Computed values

Within dielectric-dependent r²SCAN hybrid on r²SCAN geometries, H_i at the Si-terminated core of the 90° Shockley partial of a basal-plane dislocation in SiC (space group No. 186) (4H polytype, Burgers vector 1/3⟨1-100⟩, line along ⟨11-20⟩, glide plane (0001), core structure: glide set, with the single-period reconstruction, one defect per 12.3 Å of line) (remark: the same calculation in r2SCAN missed its lab check in Si; the clean core has a lower form, which was corrected for) is found to have a binding energy to the dislocation (positive if they attract, charge +1) of 1.54 eV. Within PBEsol, Hf_Cu at the 60° 1/2⟨110⟩ dislocation in Cu (space group No. 225) (b = 1/2⟨110⟩, ξ ∥ ⟨110⟩, (111) glide plane, defect repeated periodically every 7.6 Å along the line) (remark: the same calculation in r2SCAN missed its lab check) is found to have a binding energy to the dislocation (positive if they attract) of 0.50 eV. Ti on Si's site at the Lomer edge dislocation in Si (space group Fd-3m) (Burgers vector 1/2⟨110⟩, line along ⟨110⟩, glide plane (001), core structure: 5/7 ring, one defect per 15.4 Å of line) was studied in HSE06 on r²SCAN geometries (remark: the same calculation in r2SCAN missed its lab check; the crystal between the cell's cores is strongly sheared), where its binding energy to the dislocation (positive if they attract, Fermi level 0.23 eV above the valence band) equals 1.29 eV and its binding energy to the dislocation (positive if they attract, Fermi level 0.93 eV above the valence band) equals 1.29 eV. The H interstitial at a ⟨100⟩ edge dislocation in W (space group No. 229) (b = ⟨100⟩, ξ ∥ ⟨011⟩, (011) glide plane, defect repeated periodically every 8.9 Å along the line) was studied in PBEsol (remark: the same calculation in r2SCAN missed its lab check), where its binding energy to the dislocation (positive if they attract) equals 1.29 eV. Ir-site W impurity at the edge dislocation (b = 1/2⟨110⟩) in Ir (space group No. 225) (b = 1/2⟨110⟩, ξ ∥ ⟨112⟩, (111) glide plane, defect repeated periodically every 9.4 Å along the line) was studied in RPBE on PBEsol geometries (remark: the same calculation in r2SCAN missed its lab check in other metals), where its binding energy to the dislocation (positive if they attract) equals 0.38 eV. Within HSE06 on r²SCAN geometries, cobalt interstitial at the Lomer edge dislocation in Ge (space group No. 227) (Burgers vector 1/2⟨110⟩, line along ⟨110⟩, glide plane (001), core structure: 5/7 ring, one defect per 16.1 Å of line) (remark: the same calculation in r2SCAN missed its lab check in Si; an electronic state is unsure; the crystal between the cell's cores is strongly sheared) is found to have a binding energy to the dislocation (positive if they attract, Fermi level 0.05 eV above the valence band) of 0.11 eV and a binding energy to the dislocation (positive if they attract, Fermi level 0.14 eV above the valence band) of 0.11 eV. Within r2SCAN, Sn replacing Ga at a mixed edge–screw threading dislocation with an a+c Burgers vector in gallium nitride GaN (space group No. 186) (b = 1/3⟨11-23⟩, line direction [0001], slip plane (1-100), lowest-energy core found, one defect every 10.4 Å along the line) (remark: this method missed its lab check in Si; may not be converged with the cell's size; the clean core glided as it trapped holes) is found to have a binding energy to the dislocation (positive if they attract, Fermi level 0.5 eV above the valence band) of 0.93 eV and a binding energy to the dislocation (positive if they attract, Fermi level 1.99 eV above the valence band) of 1.73 eV. Ga-site Mg at the Ga core of the 90° Lomer dislocation in gallium arsenide GaAs (space group No. 216) (Burgers vector 1/2⟨110⟩, line along ⟨110⟩, glide plane (001), core structure: 5/7 ring, one defect per 16.0 Å of line) was studied in dielectric-dependent r²SCAN hybrid on r²SCAN geometries (remark: the same calculation in r2SCAN missed its lab check in Si; includes the potential of a charged line, which depends on the cell; the crystal between the cell's cores is strongly sheared), where its binding energy to the dislocation (positive if they attract, charge -1) equals 0.42 eV. Mo-site Fe impurity at the edge dislocation (b = 1/2⟨111⟩) in Mo (space group No. 229) (b = 1/2⟨111⟩, ξ ∥ ⟨112⟩, (110) glide plane, defect repeated periodically every 7.7 Å along the line) was studied in r²SCAN on PBEsol geometries (remark: this method missed its lab check in other metals; relaxed with another moment than this method's), where its binding energy to the dislocation (positive if they attract) equals 0.79 eV. Within dielectric-dependent r²SCAN hybrid on r²SCAN geometries, substitutional As on the C site at the Lomer dislocation core in C (space group No. 227) (Burgers vector 1/2⟨110⟩, line along ⟨110⟩, glide plane (001), core structure: 5/7 ring, one defect per 10.1 Å of line) (remark: the same calculation in r2SCAN missed its lab check in Si; the crystal between the cell's cores is strongly sheared) is found to have a binding energy to the dislocation (positive if they attract, charge +1) of 5.03 eV. The N vacancy at the threading screw dislocation (TSD) with b = c in aluminum nitride AlN (space group No. 186) (Burgers vector b = [0001], ξ ∥ [0001], most stable core structure found, defect spacing of 10.0 Å along the dislocation line) was studied in r2SCAN (remark: this method missed its lab check in Si), where its binding energy to the dislocation (positive if they attract, charge +1) equals 3.65 eV, its binding energy to the dislocation (positive if they attract, charge 0) equals 4.55 eV and its binding energy to the dislocation (positive if they attract, charge -1) equals 5.95 eV.